First-principles data

compound, space group, case, theory, remark, result
Zr3MnCo7Ir, R3m, -, r2SCAN + spin-orbit coupling, -, orbital moment per Mn atom (M ∥ c) 0.029 μ_B; orbital moment per Ir atom (M ∥ c) 0.082 μ_B; orbital moment μL of Mn for spins parallel to the a axis 0.023 μ_B; orbital moment μL of Ir for spins parallel to the a axis 0.048 μ_B
niobium digermanide (NbGe2), P6222, -, DFT-r2SCAN, -, root-mean-square displacement of Nb along one axis at 298 K 0.056 Å; root-mean-square displacement of Ge along one axis at 298 K 0.068 Å
Ni2PtSi2, P4/mbm, -, DFT-r2SCAN, -, platinum electric field gradient (Vzz) -3.59 ×10²¹ V/m²; EFG asymmetry parameter η at the Pt site 0.00
Mn3Fe, Cmcm, -, DFT-r2SCAN, -, lowest plasmon energy 8.27 eV; bandwidth of hyperbolic dispersion 0.00 eV
MnZn3, P63/mmc, -, r2SCAN + spin-orbit coupling, -, orbital moment per Mn atom (M ∥ c) 0.011 μ_B; orbital magnetic moment of manganese with spins along [120] 0.009 μ_B
AuSeO4, P-1, at 300 K, r2SCAN+rVV10, -, κL along a 2.6 W/m-K; κ_lat (b axis) 0.99 W/m-K; phonon thermal conductivity parallel to c 1.9 W/m-K
V electrode on a-SiO2, -, -, DFT-r2SCAN, a learned potential made the glass; the effective work function missed its lab check, unrelaxed work of separation 2.557 J m⁻²
IrTe5, C2/m, -, r2SCAN+rVV10, -, iridium electric field gradient (Vzz) 9.64 ×10²¹ V/m²; EFG asymmetry parameter η at the Ir site 0.84; absolute value of eQV_zz/h at the iridium nucleus 190 MHz; max. NQR freq. (Ir) 106 MHz
Bi3InTe6, R3m, -, HSE06 + spin-orbit coupling, -, intrinsic S at 900 K -54 μV K⁻¹
"a-Sb–Te–Se–S (24 at.% Sb, 28 at.% Te, 28 at.% Se and 20 at.% S)", -, -, r2SCAN with HSE06's shift, -, theoretical Tauc band gap 1.115 eV; refractive index at 1550 nm 3.295
BaHgSbH, P3m1, -, r2SCAN+rVV10, -, mercury electric field gradient (Vzz) -6.61 ×10²¹ V/m²; EFG asymmetry parameter η at the Hg site 0.00
magnesium niobate (MgNb2O6), Pbcn, "missing oxygen atom, site 8d at 0.08 0.12 0.59, in the growth that favours it most", r2SCAN with HSE06 band edges, further charges may be stable, midgap formation energy -0.33 eV
MoSeS/BiTeCl heterobilayer, -, -, HSE06 with a spin-orbit shift, -, theoretical Eg(BiTeCl) 1.337 eV; theoretical Eg(MoSeS) 1.938 eV
AuIn8Bi2, C2/m, -, DFT-r2SCAN, -, gold electric field gradient (Vzz) -5.36 ×10²¹ V/m²; EFG asymmetry parameter η at the Au site 0.84; absolute value of eQV_zz/h at the gold nucleus 70.9 MHz; max. NQR freq. (Au) 39.4 MHz
BaZrN2, P4/nmm, "zirconium on the barium site, in the growth that favours it most", r2SCAN with HSE06 band edges, further charges may be stable, midgap formation energy 0.68 eV
AlN(0001)–YRh5 interface, -, -, DFT-r2SCAN, -, energy per unit interface area 0.43 J m⁻²
W3MoS8, P-6m2, -, r2SCAN + spin-orbit coupling, "The undoped crystal's own electrons and holes change the coefficient by 10 μV/K or more up to 10¹⁸ per cm³ at 900 K, and the second set's often at heavier doping and lower temperature too. Those values hang on the gap, and on giving electrons and holes the same relaxation time. r2SCAN usually makes a gap too narrow", intrinsic S at 600 K -67 μV K⁻¹; intrinsic S at 900 K -17 μV K⁻¹
BiBrTe/MoSi2N4 heterobilayer, -, -, r2SCAN+rVV10 with HSE06 band edges, -, electron barrier from MoSi2N4 into BiBrTe -1.009 eV
VPdPt, Cmcm, -, r2SCAN + spin-orbit coupling, -, MCA constant 0.43 MJ/m³; anisotropy energy E_ani 0.12 meV per magnetic atom
V2Rh3Cu, Cmmm, -, r2SCAN + spin-orbit coupling, -, MCA constant 0.0018 MJ/m³; anisotropy energy E_ani 0.0004 meV per magnetic atom
Cu2Cr3AsS8, R-3m, -, r2SCAN + spin-orbit coupling, -, orbital moment per Cr atom (M ∥ c) -0.016 μ_B; orbital moment μL of Cr for spins parallel to the a axis -0.017 μ_B
CsMgH3, R-3m, "potassium-for-cesium substitution, site 3a at 0 0 0, in equilibrium with the phases into which the crystal would decompose", r2SCAN with HSE06 band edges, further charges may be stable, defect formation energy of the +2 charge state for EF at the valence band edge -1.30 eV
tetragonal terbium phosphate, -, "manganese-for-terbium substitution, in the growth that favours it most", r2SCAN with HSE06 band edges, -, midgap formation energy -0.32 eV
SrCaIrO6, P-31c, -, DFT-r2SCAN, -, iridium electric field gradient (Vzz) 6.52 ×10²¹ V/m²; EFG asymmetry parameter η at the Ir site 0.00; absolute value of eQV_zz/h at the iridium nucleus 129 MHz; max. NQR freq. (Ir) 64.3 MHz
CuAuGa2O4, P-6m2, barium-for-gold substitution, r2SCAN with HSE06 band edges, further charges may be stable, (+/0) charge transition level above the VBM 1.44 eV; (+/0) charge transition level below the CBM 0.05 eV
Nb5Rh4Au, P4/mmm, 197Au Mössbauer spectrum, DFT-r2SCAN, -, Au Mössbauer ΔEQ -2.13 mm/s; gold electric field gradient (Vzz) -20.1 ×10²¹ V/m²; EFG asymmetry parameter η at the Au site 0.00
MnFe14Ir, Cmmm, 193Ir Mössbauer spectrum, DFT-r2SCAN, -, Ir Mössbauer ΔEQ -0.46 mm/s; iridium electric field gradient (Vzz) -2.67 ×10²¹ V/m²; EFG asymmetry parameter η at the Ir site 0.90
AlGaAs2(110)–AuSn interface, -, -, DFT-r2SCAN, -, energy per unit interface area 0.65 J m⁻²
AgCu2NbSe4, P-42m, -, GW (G0W0 from r2SCAN), -, theoretical smallest valence-to-conduction band separation at the same k-point 2.75 eV; theoretical Eg (with SOC) 2.21 eV; theoretical lowest direct energy gap with spin–orbit effects 2.73 eV
Mg6PtAu2, Immm, 197Au Mössbauer spectrum, DFT-r2SCAN, -, Au Mössbauer ΔEQ 0.13 mm/s
Ce3Ir2B2N3, I4/mmm, 193Ir Mössbauer spectrum, DFT-r2SCAN, -, Ir Mössbauer ΔEQ 8.04 mm/s; iridium electric field gradient (Vzz) 52.2 ×10²¹ V/m²; EFG asymmetry parameter η at the Ir site 0.00
hexagonal Si3N4(10-10) on top of cubic PbS(100), -, -, r2SCAN+rVV10 with HSE06 band edges, this method missed its lab check, electron barrier from PbS into Si3N4 3.11 eV